First-principles data

crystal	symmetry	case	theory	remark	result
(111) superlattice composed of the perovskites SrTiO3 and CaTiO3	-	2/2 periodicity in cation planes, stress-free cell, space group P1, pseudocubic frame with a ≤ b ≤ c	PBEsol on r2SCAN+rVV10 geometries	not checked against measurements	average strontium Born charge along a 2.47 e; mean Born effective charge Z*bb of Sr 2.52 e; avg. Sr Born effective charge (BEC, cc component) 2.52 e; average calcium Born charge along a 2.47 e; mean Born effective charge Z*bb of Ca 2.50 e; avg. Ca Born effective charge (BEC, cc component) 2.49 e
alpha-quartz SiO2	P3221	Fe on Si's site, charge -2, spin 2, about C2 symmetry, nucleus: Si with 4 O at 1.56 to 1.65 Å, 3.11 Å from the atom with the most spin, mean of 2 alike	r2SCAN on HSE06 geometries	the isotropic part lacks core polarization	isotropic hyperfine constant a(²⁹Si) -4.69 MHz; b(²⁹Si) (A∥ = a + 2b) -0.53 MHz
W5Si3	I4/mcm	off-center C on W's site, the 4b W site	RPBE	not checked against measurements; may not be converged with the cell's size	relative formation energy of C (most stable site = 0) under extreme W-rich conditions, at which a native defect forms at no energy cost 0.87 eV; relative formation energy of C (most stable site = 0) under extreme Si-rich conditions, at which a native defect forms at no energy cost 0.00 eV; formation energy relative to the most stable C site, at the midpoint of the chemical potential range 0.17 eV
As-vacancy defect near the Al2O3–In0.5Ga0.5As(001) (cation-terminated) interface	-	site bound to 2 Ga and 2 In in In0.5Ga0.5As, 7.9 Å from interface 2, where its lower cation-terminated (001) face meets Al2O3	DFT-HSE06	one site in one model; one charge is only metastable; this method missed its lab check	vertical CTL from q = +1 to q = 0 with respect to the In0.5Ga0.5As VBM 1.12 eV; E_relax after vertical transition (+1 → 0) 0.35 eV; vertical CTL from q = 0 to q = +1 with respect to the In0.5Ga0.5As VBM 0.29 eV; E_relax after vertical transition (0 → +1) 0.47 eV; configuration coordinate displacement ΔQ for the +1/0 transition 7.1 amu^½ Å
rhombohedral InGaZnO4 (R3m) with F substituting for 6.25% of the O (3.1×10²¹ dopants per cm³)	-	crystal with Ga and Zn in separate layers, periodic array of neutral dopants, site beside 1 Ga and 3 Zn, at the undoped r2SCAN lattice, site symmetry 3m, no spin-orbit coupling	TASK on r2SCAN geometries	the same calculation in HSE06 missed its lab check; another form is close in energy, and other methods may prefer it	EF relative to the VB edge 4.609 eV; increase in the optical gap ΔEg,opt 1.946 eV; optical effective mass of the conduction electrons 0.650 m₀; unscreened Drude plasma energy 2.55 eV
cleavage of the Si–O bond by HF in water for the Si(OSiH3)F2-OSiH3 cluster model of SiO2	-	2 extra explicit H2O, [etchant] = 1 M, associative pathway	ωB97M-V/SMD//B3LYP-D4	this method missed its lab check	E_elec(PC) rel. to isolated reactants -33.3 kJ/mol
gaseous SnO2	-	name: tin dioxide	binary-encounter-Bethe (BEB) theory on Hartree-Fock orbitals with an ωB97M-V threshold	not checked against measurements	total electron impact ionisation cross-section at 100 eV 6.45 Å²; total electron impact ionisation cross-section at 200 eV 5.30 Å²; total electron impact ionisation cross-section at 500 eV 3.21 Å²; total electron impact ionisation cross-section at 1000 eV 1.97 Å²
wurtzite GaN doped with 16.7% B on the cation sites	-	(0001)-oriented film at +2% epitaxial strain, biaxial, one Ga40B8N48 special quasirandom structure, uniform switching through the hexagonal layered (h-BN-type) phase	DFT-PBEsol	-	c-axis spontaneous polarization, half the polarization change on switching 137.5 μC/cm2